Calculations on YSc4AlN6 (C2/m) with HISS (remark: doubtful: the cell's symmetry or starting geometry may have kept it from a lower structure) yield a calculated direct band gap of 1.863 eV.